DFT results

Q: What does r2SCAN give for the (010) orthorhombic NiNaO2 surface (Pmmn, #59) (slab thickness = 6.8 Å)?
A: The IP is 4.3 eV.

Task: estimate the N12 result for Si at the Pd position in L12 Pd3Ti (Pm-3m, #221) (1 out of 24).
Answer: N(E) within ~0.4 eV of E_F 1.141 states/eV per atom

Task: estimate the r2SCAN result for a neutral interstitial H atom in orthorhombic Au4V (Fmmm, #69) (30-atom simulation cell).
Answer: N(E) within ~0.4 eV of E_F 0.423 states/eV per atom, spin polarisation in the vicinity of the Fermi level -0.48 %, net spin magnetic moment per cell 0.121 μB and maximum local spin moment 2.074 μB

Q: What does PBEsol give for Li at the Cu position (next to 10 Cu and 2 Rh) in tetragonal Cu8Rh (I4/mmm, #139) (1 out of 24)?
A: The substitution energy E_sub is -0.2 eV.

Q: What does PBEsol give for Se at the O position in rock salt ZnO (Fm-3m, #225) (1 out of 27)?
A: The substitution energy E_sub is 4.0 eV.

Task: estimate the HSE06 result for a (101) film of WSi (about 11 Å thick).
Answer: computed bandgap 0.0 eV

Q: What does LDA give for a neutral missing Sb atom in monoclinic ordered InAs0.6Sb0.4 (C2/m, #12) (30-atom simulation cell)?
A: The N(E) within ~0.4 eV of E_F is 0.470 states/eV per atom.

Task: estimate the LDA result for Te substituting for Sb in Ge2SbS3 (P-1) (1 in 6).
Answer: N(E) within ~0.4 eV of E_F 0.191 states/eV per atom

Task: estimate the HSE12s result for hexagonal Sn2Pt4YCa (P-6m2, #187).
Answer: N(E) within ~0.4 eV of E_F 0.420 states/eV per atom

Task: estimate the PBEsol+DMFT result for a neutral missing Au atom (site 2 of 2) in tetragonal Au3Cr (I4/mmm, #139) (32-atom simulation cell).
Answer: maximum long-time d-shell magnetic moment in the paramagnetic phase 4.506 μB and largest instantaneous d-shell magnetic moment 4.566 μB

Task: estimate the HSE06 result for hexagonal Cd12Gd3La (P-6m2, #187) (remark: doubtful: it includes the strain energy of another functional's geometry).
Answer: heat of formation -0.3 eV per atom

Q: What does r2SCAN give for the (010) orthorhombic AlPd2Sr surface (Pmmn, #59) (slab thickness = 13.8 Å)?
A: The γ_surf is 1.1 J m-2.